Computed values

1. (11-20)-oriented Ti2CN surface (R-3m), 8.9-Å-thick slab: LDA surface energy γ 3.8 J m-2
2. Si2CGe (Cm), neutral Si vacancy (site 1 of 6), 36-atom cell: PBE+D3(BJ) electronic density of states near the Fermi level (within about 0.4 eV) 0.143 states/eV per atom
3. Zr4PtZn (C2/m): LDA (remark: doubtful: it includes the strain energy of another functional's geometry) enthalpy of formation -0.5 eV per atom
4. (0001)-oriented Mn3Ge surface (P63/mmc), 6.3-Å-thick slab: PBE electronic density of states near the Fermi level (within about 0.2 eV) 1.119 states/eV per atom, electron spin polarization in an energy window around EF 3.57 %, maximum spin magnetic moment on a single atom 2.337 μB
5. muriate of potash (KCl), thin film exposing the (110) face, around 11 angstroms thick, outermost potassium swapped out for rubidium: PBE E_vac − E_VBM 5.5 eV
6. TiMoS2Te2 (P-6m2), Br substituting for S, 1 in 8: rev-vdW-DF2 cell parameter a 3.361 angstrom, c 13.52 angstrom, average of the 3 shortest interatomic distances from the doping site 2.661 angstrom, relative change in volume per atom 2.475 %
7. HfTa2Si6, thin film exposing the (001) face, ~13 Å thick ({0001} of the parent hexagonal lattice), outermost Si replaced by V: PBE net magnetic moment μ 0.2 Bohr magnetons per atom
8. silicon(IV) oxide (SiO2) (P21), (100)-oriented surface, 4.4-Å-thick slab: RPBE (remark: doubtful: it includes the strain energy of another functional's geometry) surface energy γ 0.6 J m-2; vs experiment: SiO2 (amorphous): mean surface energy = 0.259 J/m² (296 K, surface in air, HF solution calorimetry)
9. Pb2MgSeTe2 (I4mm), (110) surface, 12.6 Å film: r²SCAN surface energy γ 0.2 J m-2
10. Hf3S5Se (P3m1), neutral S vacancy (site 2 of 5), 36-atom cell: PBE+D3(BJ) mean radial shift ⟨Δr⟩ of the defect's first neighbours (negative if inward) 0.060 angstrom, largest displacement magnitude among host-lattice atoms 0.062 angstrom
11. Na3LiNb4O12 (R3): PBEsol V/N 12 Å^3/atom
12. GeSiO4 (I41md), (110) surface, 4.3 Å film: HSE06@PBE computed minimum direct energy gap 4.999 eV
13. bismuth oxysulphide (Bi2O2S) (I4/mmm), (100)-oriented surface, 3.8-Å-thick slab: HSE03 computed minimum direct energy gap 2.358 eV
14. elemental potassium (K), thin film exposing the (110) face, thickness t ≈ 11 Å: PBEsol+D3 work function φ 2.5 eV
15. (0001)-oriented Pt2Si3 surface (P63/mmc), 6.1-Å-thick slab: PBEsol (remark: doubtful: it includes the strain energy of another functional's geometry) surface energy γ 1.4 J m-2
16. Hf4TiC5 (C2/m), Mn substituting for Hf (site 2 of 2), 1 in 12: PBEsol substitution energy 3.6 eV
17. (010)-oriented InGa2As3 surface (Imm2), 12.5-Å-thick slab: WC computed band-gap energy 0.7 eV
18. FeCoNi (Imm2): EAM (force field) lowest optical phonon frequency at Γ (imaginary shown as negative) 154.8 1/cm
19. (0001)-oriented phenacite-type trigermanium tetranitride surface, 7.8-Å-thick slab: HSE06@PBE E_vac − E_VBM 6.8 eV
20. (11-20)-oriented CoFe surface (P-6m2), 3.6-Å-thick slab: PBE (remark: doubtful: it includes the strain energy of another functional's geometry) surface energy γ 2.9 J m-2
21. In12P6As3BiSb2 (P1): r²SCAN computed band-gap energy 0.0 eV
22. (100)-oriented CaMgH4 surface (P21/m), 5.8-Å-thick slab: SCAN EA 2.8 eV
23. α-SnSe (Pnma), sheet, 1 layer: rev-vdW-DF2 mean NN distance 2.725 angstrom, distance between the outermost atomic planes 2.803 angstrom, cell parameter a 4.264 angstrom, b-axis lattice constant 4.366 angstrom
24. ordered Ga0.75Al0.25N (Cmmm), C-on-N substitution (next to 1 Al and 5 Ga), C doping level: 6.25%: PBE cell parameter a 5.975 angstrom, b-axis lattice constant 8.503 angstrom, c 2.995 angstrom, average of the 6 shortest interatomic distances from the doping site 2.117 angstrom, relative change in volume per atom 0.865 %
25. MnWO4 (P2/c), (001) surface, 7.5 Å film: PBE (remark: doubtful: it includes the strain energy of another functional's geometry) surface energy γ 1.0 J m-2
26. chalcopyrite CuInSe2 (I-42d): HSE06 computed minimum direct energy gap 0.750 eV; vs experiment: band gap = 0.98 eV (chalcopyrite)
27. PtSeTe (P3m1), Al substituting for Pt, 1 in 9: rev-vdW-DF2 (remark: doubtful: it includes the strain energy of another functional's geometry) substitution energy -0.5 eV
28. Na4SSe (P4/mmm), (101) surface, 7.7 Å film: LAK E_vac − E_VBM 4.3 eV
29. (110)-oriented cubic indium mononitride surface, 8.9-Å-thick slab: PBE E_vac − E_VBM 5.2 eV
30. MoSSe (Pm): PBE+D3(BJ) average interlayer spacing 6.216 angstrom
31. Hf2S2TeSe (P-1): HSE06@PBE computed band-gap energy 0.9 eV
32. TiSi2O6 (C2), P substituting for O (site 3 of 3), 1 in 24: PBE cell spin magnetic moment 1 μB, maximum spin magnetic moment on a single atom 0.334 μB